Formula & Case & Theory & Remark & Result \\
\hline
clean Cu(111) & reaction BuPO3H2 → O2P(OH)Bu* + H* (by O-H scission; BuPO3H2 = butylphosphonic acid), lateral cell area 1.48 nm², under 10 Pa of gas & transition-state theory on rev-vdW-DF2//r2SCAN+rVV10 & this method missed its lab check on sticking probabilities & Arrhenius activation energy of the reaction from the adsorbed state at 250 °C 0.53 eV; log k (base 10, k in s⁻¹) for the surface reaction from the adsorbed state at 250 °C 8.0; common logarithm of the rate coefficient for the reverse process (per second) at 250 °C 5.9; log10 of the reactive uptake coefficient at 250 °C -1.2 \\
amorphous Si3N4 with 4.3 NH2 and 4.3 NH per nm², carrying the product of Ru(chd)(CO)3 → Ru(chd)(CO)2* + CO & reaction Ru(chd)(CO)2* + H2 → Ru(chd)(CO)2(H2) (which leaves the surface), lateral cell area 1.16 nm², under 10 Pa of gas & transition-state theory on HSE06-D3(BJ)//r2SCAN+rVV10 & not checked against measurements; its edge-sharing tetrahedra may be unusually reactive; one patch of a glass that a learned potential made; the slab has a lower form & Arrhenius activation energy of the reaction from the adsorbed state at 250 °C 0.85 eV; log k (base 10, k in s⁻¹) for the surface reaction from the adsorbed state at 250 °C 4.3; common logarithm of the rate coefficient for the reverse process (per second) at 250 °C 7.8; E$_{a}$,des of the gaseous product at 250 °C (Arrhenius) 0.65 eV; log10 of the rate coefficient for desorption of the gaseous product in s⁻¹ at 250 °C 11.4; log10 of the reactive uptake coefficient at 250 °C -8.0 \\
clean W(110) & reaction Hf(OtBu)4 → C16H35HfO4* + H* (by C-H scission; Hf(OtBu)4 = tetrakis(tert-butoxo)hafnium) at a full inhibitor layer of acetylacetone (enol) (bound by Hacac → C5H7O2* + ½ H2; 2.7 per nm²), lateral cell area 1.48 nm², under 10 Pa of gas & transition-state theory on optB88-vdW//r2SCAN+rVV10 & not checked against measurements; with estimated vibrations & Arrhenius activation energy of the reaction from the adsorbed state at 250 °C 2.56 eV; log k (base 10, k in s⁻¹) for the surface reaction from the adsorbed state at 250 °C -14.9; common logarithm of the rate coefficient for the reverse process (per second) at 250 °C 12.3; log10 of the reactive uptake coefficient at 250 °C -26.0 \\
clean Ru(0001) & reaction FC6H4NH2 → C6H5FN* + H* (by C-H scission), lateral cell area 1.01 nm², under 10 Pa of gas & transition-state theory on r2SCAN+rVV10 & this method missed its lab check on sticking probabilities & Arrhenius activation energy of the reaction from the adsorbed state at 250 °C 0.78 eV; log10 of the forward prefactor in s⁻¹ at 250 °C, with the adsorbed state as the initial state 13.2; log k (base 10, k in s⁻¹) for the surface reaction from the adsorbed state at 250 °C 5.7; common logarithm of the rate coefficient for the reverse process (per second) at 250 °C 7.3; log10 of the reactive uptake coefficient at 250 °C 0.0 \\
non-crystalline SiO$_{2}$ with 4.1 surface OH groups per square nanometer & reaction O-H* + AlMe2(OiPr) → O-AlMe2* + iPrOH (AlMe2(OiPr) = isopropoxodimethylaluminium) at a full inhibitor layer of bis(dimethylamino)dimethylsilane (bound by SiMe2(NMe2)2 + H* → SiC4H12N* + C2H7N; 2.1 per nm²), less one molecule per cell,, lateral cell area 1.45 nm², under 10 Pa of gas & transition-state theory on r2SCAN+rVV10 & not checked against measurements; one patch of a glass that a learned potential made; the reference layer relaxed to a lower form; the slab has a lower form; with estimated vibrations & Arrhenius activation energy of the reaction from the adsorbed state at 250 °C 0.81 eV; log10 of the forward prefactor in s⁻¹ at 250 °C, with the adsorbed state as the initial state 13.1; log k (base 10, k in s⁻¹) for the surface reaction from the adsorbed state at 250 °C 5.2; common logarithm of the rate coefficient for the reverse process (per second) at 250 °C 5.4; E$_{a}$,des of the gaseous product at 250 °C (Arrhenius) 1.32 eV; log10 of the pre-exponential factor for product desorption in s⁻¹ at 250 °C 17.0 \\
amorphous Al2O3 with 7.2 OH per nm² & reaction O-H* + MoO2Cl2 → O-MoO2Cl* + HCl at a full inhibitor layer of benzotriazole (bound by benzotriazole + OH* → C6H4N3* + H2O; 3.6 per nm²), 1.11 nm² cell, gas at 10 Pa & transition-state theory on rev-vdW-DF2//r2SCAN+rVV10 & not checked against measurements; one patch of a glass that a learned potential made; the slab has a lower form; with estimated vibrations & Arrhenius activation energy of the reaction from the adsorbed state at 400 °C 1.43 eV; log k (base 10, k in s⁻¹) for the surface reaction from the adsorbed state at 400 °C 0.6; common logarithm of the rate coefficient for the reverse process (per second) at 400 °C 9.2; E$_{a}$,des of the gaseous product at 400 °C (Arrhenius) 0.44 eV; log10 of the rate coefficient for desorption of the gaseous product in s⁻¹ at 400 °C 12.8; log10 of the reactive uptake coefficient at 400 °C -13.8 \\
non-crystalline HfO$_{2}$ with 6.7 surface OH groups per square nanometer & reaction OH* + BuCCH → C6H9* + H2O (BuCCH = 1-hexyne), lateral cell area 1.19 nm², under 10 Pa of gas & transition-state theory on ωB97M-V//r2SCAN+rVV10 & r2SCAN+rVV10 missed its lab check on sticking probabilities; one patch of a glass that a learned potential made & Arrhenius activation energy of the reaction from the adsorbed state at 250 °C 1.05 eV; log k (base 10, k in s⁻¹) for the surface reaction from the adsorbed state at 250 °C 2.2; common logarithm of the rate coefficient for the reverse process (per second) at 250 °C 9.1; log10 of the reactive uptake coefficient at 250 °C -6.4 \\
bare TiN(100) & reaction MoCl5 → MoCl4* + Cl* at a full inhibitor layer of ethanol (bound by EtOH → C2H5O* + ½ H2; 6.7 per nm²), 1.78 nm² cell, gas at 10 Pa & transition-state theory on rev-vdW-DF2//r2SCAN+rVV10 & not checked against measurements; an unconfirmed saddle; each molecule is taken to wait as the bound ion; the adsorbed precursor is ionized, so this holds only at about one per cell; with estimated vibrations & Arrhenius activation energy of the reaction from the adsorbed state at 400 °C 1.18 eV; log k (base 10, k in s⁻¹) for the surface reaction from the adsorbed state at 400 °C 1.9; log10 of the forward rate per site in s⁻¹ at 400 °C, ignoring the reverse reaction -2.7 \\